Task: estimate the r2SCAN+rVV10 result for the etch step (*O)2SiF(OH) + HF(g) → (*O)2SiF2 + H2O(g) (HF replacing OH) on SiO2(0001) (α-quartz, 9.7 geminal SiOH/nm²) (1.44 nm² cell).
Answer: Si-F distance at the transition state (a bond that the reaction forms) 2.16 Å, O-H distance at the transition state (a bond that the reaction forms) 1.03 Å, scissile F–H bond length in the transition structure 1.44 Å, scissile Si–O bond length in the transition structure 1.69 Å and ν_imag(TS) (lower bound) 275 cm-1

Q: What does r2SCAN+rVV10 give for the etch step (*Si)2(*SiF)SiF + HF(g) → (*Si)2SiF2 + *SiHF (HF breaking the Si-Si dimer bond; doped with P; P in place of a subsurface Si, two bonds from the site) on F/Si(100)-(2×1) with F-Si-Si-F dimers (1.18 nm² cell) (remark: a state is metallic, and so sensitive to the k-mesh)?
A: The Si-F distance at the transition state (a bond that the reaction forms) is 1.94 Å, the Si-H distance at the transition state (a bond that the reaction forms) is 2.08 Å, the scissile F–H bond length in the transition structure is 1.01 Å, the TS bond distance of the Si–Si bond cleaved in the reaction is 2.91 Å and the ν_imag(TS) (lower bound) is 398 cm-1.

Task: estimate the r2SCAN+rVV10 result for the etch step (*Ge)2(*GeH)SiF + HF(g) + H2O(g) → (*Ge)2SiF2 + *GeH2 + H2O(g) (HF breaking the Si-Ge dimer bond, with H2O as the proton's relay) on Si0.5Ge0.5(100)-(2×1), with one H on each dimer atom (at a site where one Si atom starts bonded to F at 1.61, Ge at 2.38, Ge at 2.39, Ge at 2.45 Å, 1.22 nm² cell) (remark: one random arrangement of the alloy; the saddle covers only a later part of the step).
Answer: silicon-fluorine distance in the transition-state geometry, for the bond that forms 1.67 Å, oxygen-hydrogen distance in the transition-state geometry, for the bond that forms 1.01 Å, germanium-hydrogen distance in the transition-state geometry, for the bond that forms 2.14 Å, r(F-H) at the TS, bond broken 1.54 Å, r(O-H) at the TS, bond broken 1.04 Å and r(Si-Ge) at the TS, bond broken 3.35 Å

Q: What does r2SCAN+rVV10 give for the etch step (*N)2(*NH)Si(NH2) + HF(g) → (*N)2SiF(NH2)···*NH2 (HF adding across the Si-N back bond (to *NH)) on NH2/NH-terminated a-Si3N4 (4.3 NH2 nm⁻², 4.3 NH nm⁻²) (at the Si that starts bonded to N at 1.71, N at 1.71, N at 1.81 and N at 1.85 Å, 1.16 nm² cell) (remark: one patch of a glass that a learned potential made; one site of one small amorphous model; the surface is metastable, as it has a lower form)?
A: The Si-F distance at the transition state (a bond that the reaction forms) is 2.28 Å, the N-H distance at the transition state (a bond that the reaction forms) is 1.03 Å, the scissile F–H bond length in the transition structure is 1.75 Å and the ν_imag(TS) (lower bound) is 240 cm-1.